First-principles data

| Formula | System | Theory | Remark | Result |
|---|---|---|---|---|
| (0001) face of beta-Si3N4 carrying 6.0 NH2 sites and 6.0 NH sites per nm² | band of the Si-N stretch of NH2 bonded to Si (mixed with the motion of the slab's own bonds; 9 modes per cell), in-plane cell area of 1.5 nm² | rev-vdW-DF2 | - | ⟨d⟩ of the stretching bonds 1.741 Å |
| hydroxylated α-cristobalite SiO2(101) (single silanols, 4.9 OH/nm²) | band of the Hf-O stretch of OH bonded to Hf (mixed with the motion of the slab's own bonds; the highest in wavenumber of 3 such; one mode per cell) at the reacting site before the step Hf-O-H* + TiCl4 → Hf-O-TiCl3* + HCl (earlier: HfCl4 binds at O-H and loses Cl as HCl, then H2O replaces the grafted group's Cl with OH, releasing HCl (three times)), in-plane cell area of 1.6 nm² | rev-vdW-DF2 | - | ⟨d⟩ of the stretching bonds 1.925 Å |
| H-covered Si(001)-2×1 | band of the Ge-B stretch of BH2 bonded to Ge and Si (mixed with the twist of BH2 bonded to Ge and Si; one mode per cell) at the reacting site after the step BH3(g) + H* → BH2* + H2(g) (at a surface Ge atom next to Si), 2.4 nm² cell | r²SCAN+rVV10 | the product may have lower forms | ⟨d⟩ of the stretching bonds 1.967 Å; longitudinal Cartesian force constant between the bonded atoms 13.4 eV/Å²; proportion of the band due to the named motion 41 % |
| bare W(110) | band of the W-O stretch of O bonded to Mo and W (mixed with the Mo-O stretch of O bonded to Mo and W; one mode per cell) at the reacting site after the step MoOCl4 → MoOCl3* + Cl*, 1.1 nm² cell | GGA-PBEsol | the product may have lower forms | ⟨d⟩ of the stretching bonds 1.896 Å |
| hydroxylated α-Al2O3(0001) (15.3 bridging OH/nm²) | band of the symmetric C-H stretch of CH2 bonded to two C (one mode per cell) at the reacting site after the step O-H* + Ru(EtCp)2 → O-Ru(EtCp)* + EtCpH, in-plane cell area of 1.4 nm² | GGA-PBEsol | the product may have lower forms | ⟨d⟩ of the stretching bonds 1.109 Å |
| clean Co(0001) surface | band of the Mo-Cl stretch of Cl bonded to Co and Mo (mixed with the symmetric Co-O stretch of O bonded to two Co and Mo; 2 modes per cell) at the reacting site after the step MoO2Cl2 → MoOCl2* + O*, in-plane cell area of 0.8 nm² | rev-vdW-DF2 | the product may have lower forms | ⟨d⟩ of the stretching bonds 2.348 Å |
| amorphous InGaZnO4 with 6.9 OH/nm² | band of the Al-O stretch of O bonded to Al and two Zn (mixed with the skeletal bend at Zn bonded to four O; one mode per cell) at the reacting site before the step O-H* + O-AlCl2* → (O)2AlCl* + HCl (earlier: AlCl3 monomer binds at O-H and loses Cl as HCl), in-plane cell area of 1.2 nm² | r²SCAN+rVV10 | one small patch, and a learned potential made the glass; other bonds also changed, which the equation doesn't show | ⟨d⟩ of the stretching bonds 1.727 Å; longitudinal Cartesian force constant between the bonded atoms 18.8 eV/Å²; proportion of the band due to the named motion 51 % |
| clean Ge(100)-p(2×2) with buckled dimers | band of the C-H stretch of CH3 bonded to N (the 3rd highest in wavenumber of 3 such; one mode per cell) at the reacting site after the step Hf(NMe2)4 → Hf(NMe2)3* + NMe2*, in-plane cell area of 1.3 nm² | GGA-PBEsol | another conformer than in r2SCAN+rVV10; the product may have lower forms | ⟨d⟩ of the stretching bonds 1.114 Å |
| H2S/zb-ZnS(110) (one molecule per top-layer Zn, 1/3 dissociated into SH and H) | band of the S-H stretch of weakly hydrogen-bonded SH bonded to three Zn (one mode per cell) at the reacting site before the step S-H* + HfCl4 → S-HfCl3* + HCl, in-plane cell area of 1.2 nm² | rev-vdW-DF2 | - | ⟨d⟩ of the stretching bonds 1.366 Å |
| clean Ru(0001) surface | band of the Ru-C stretch of CH2 bonded to C and Ru (mixed with the skeletal bend at CH bonded to two C, Pt and Ru; one mode per cell) at the reacting site after the step Pt(MeCp)Me3 → C9H15Pt* + H* (Pt(MeCp)Me3 dissociates at a C-H bond of the ring's methyl), in-plane cell area of 1.0 nm² | r²SCAN+rVV10 | the product may have lower forms | ⟨d⟩ of the stretching bonds 2.174 Å; longitudinal Cartesian force constant between the bonded atoms 6.1 eV/Å²; proportion of the band due to the named motion 43 % |
| amorphous HfO2 with 6.7 OH/nm² | band of the O-H stretch of OH bonded to Hf and Mo (one mode per cell) at the reacting site after the step O-H* + MoO2Cl2 → O-MoO2Cl* + HCl, in-plane cell area of 1.2 nm² | GGA-PBEsol | one small patch, and a learned potential made the glass; the product may have lower forms | ⟨d⟩ of the stretching bonds 0.979 Å |
| clean Ir(111) surface | band of the antisymmetric N-C stretch of CH3 bonded to N (mixed with the rock of CH3 bonded to N; the 3rd highest in wavenumber of 3 such; 3 modes per cell) at the reacting site after the step Ti(NMe2)4 → Ti(NMe2)3* + NMe2*, in-plane cell area of 1.0 nm² | r²SCAN+rVV10 | the product may have lower forms | ⟨d⟩ of the stretching bonds 1.467 Å; longitudinal Cartesian force constant between the bonded atoms 17.7 eV/Å²; proportion of the band due to the named motion 50 % |